Q: What does DFT-PBEsol give for the silicon self-interstitial in MoSi2 (I4/mmm, No. 139) (remark: the same calculation in r2SCAN missed its lab check on diffusion in compounds; may not be converged with the cell's size)?
A: The activation enthalpy of diffusion perpendicular to c, ΔH_f + ΔH_m, at stoichiometry and 300 °C is 5.52 eV.